Computed values

With r2SCAN+SOC, we obtain for hexagonal CoTe (P6_3/mmc) a DOS at the Fermi level of 0.660 states/eV per atom.

Calculations on monoclinic Ti3NiSi4 (Pm) (under an applied pressure of 7.5 GPa) with PBE yield a DOS at the Fermi level of 0.481 states/eV per atom.

With SCAN, we obtain for monoclinic AuSbS2 (C2/m) (under an applied pressure of 1 GPa) a DOS at the Fermi level of 0.212 states/eV per atom.

Calculations on HfZrSe4 (R-3m) with PBE yield a DOS at the Fermi level of 0.273 states/eV per atom.

With PBE, we obtain for tetragonal GeBiGaSe4 (I-4m2) (under an applied pressure of 4 GPa) a DOS at the Fermi level of 0.309 states/eV per atom.

With WC, we obtain for hexagonal MnS (P6_3/mmc) (+2.25% shear deformation between [1-100] and [0001]) a DOS at the Fermi level of 0.096 states/eV per atom, a max. atomic spin moment m_s of 3.674 μB, a total energy per atom referenced to zero strain of 1.115 meV/atom and a tangential stress of 1.031 GPa. Experimentally, unstrained MnS (α, Fm-3m) has an ordered moment of 5 μB (for Mn, low temperature, neutron diffraction).

Calculations on cubic Ni2AgSn (Fm-3m) with optB88-vdW yield a DOS at the Fermi level of 0.592 states/eV per atom and a mean carrier speed at the Fermi energy of 5.977 10⁵ m/s.

Calculations on rocksalt ScN with PBE+D3(BJ) yield a DOS at the Fermi level of 0.017 states/eV per atom.

Calculations on TlAuNP (R3m) (at 3 GPa) with PBE yield a DOS at the Fermi level of 0.578 states/eV per atom.

With LDA, we obtain for SnGeTe2 (Pmn21) (at 4 GPa) a DOS at the Fermi level of 0.077 states/eV per atom.

Calculations on LaYPt4Si4 (P4mm) with PBEsol yield a DOS at the Fermi level of 0.522 states/eV per atom.

Calculations on trigonal TiSSe (P-3m1) with PBE+D3(BJ) yield a DOS at the Fermi level of 0.282 states/eV per atom.

With r²SCAN, we obtain for B2 NiMn (Pm-3m) (under an applied pressure of 8 GPa) a DOS at the Fermi level of 0.564 states/eV per atom, a mean carrier speed at the Fermi energy of 4.332 10⁵ m/s, a spin polarization around the Fermi energy of -48.77 % and a max. atomic spin moment m_s of 3.770 μB.

Calculations on rhombohedral ordered InP0.5Sb0.5 (R3m) with r²SCAN yield a DOS at the Fermi level of 0.017 states/eV per atom.

With WC, we obtain for tetragonal MnCo (P4/mmm) ((110) biaxial strain, ε_∥ = -3%, ε_⊥ = 0) a DOS at the Fermi level of 1.147 states/eV per atom, a mean carrier speed at the Fermi energy of 3.490 10⁵ m/s, a spin polarization around the Fermi energy of 14.50 % and a max. atomic spin moment m_s of 0.597 μB.

With r²SCAN, we obtain for rhombohedral ScNbC2 (R-3m) ((0001) in-plane biaxial strain of +1%) a DOS at the Fermi level of 0.136 states/eV per atom.